- pristine (0001) face of beta-Si<sub>3</sub>N<sub>4</sub>, band of the C-H stretch of CH3 bonded to two Si (the highest in wavenumber of 3 such; one mode per cell) at the reacting site after the step SiMe3(NMe2) → SiMe3* + NMe2*, in-plane cell area of 1.5 nm²: DFT (PBEsol) (remark: such values missed their lab check in r2SCAN+rVV10; the product may have lower forms) harmonic frequency 3081 cm-1
- step ZrI<sub>4</sub>* + AlH<sub>3</sub>* → AlH<sub>3</sub>I* + ZrI<sub>3</sub>* on ZrAl<sub>3</sub>(110) (D0_23 structure, Al-terminated): optB88-vdW//rev-vdW-DF2 (remark: the same calculation in rev-vdW-DF2 missed its lab check) activation energy relative to the separately adsorbed reactants 0.81 eV
- glassy Ta<sub>2</sub>O<sub>5</sub>, reaction Ta-O + CH3OH → Ta-OCH3 + H-O of one molecule with one Ta-O bond, local geometry of one site picked for low-energy transition and final states: 1.97 Å bond from the attacked Ta (6 O ligands) to the leaving O (bound to 2 Ta, 171° apart): r²SCAN+rVV10 (remark: a learned potential made the glass; the attacked bond doesn't fully break) calculated Γ-point band gap of the cell at the transition state 3.51 eV, calculated E<sub>g</sub> (supercell, Γ, product state) 3.47 eV
- bare Ir(111), ordered monolayer of the phosphonic acid C6H7O3P (R-PO(OH)2 → RPO3H* + ½ H2, R = phenyl), 5.24 molecules per nm², 2 per cell: rev-vdW-DF2 (remark: not checked against measurements) work function of the bare surface 5.78 eV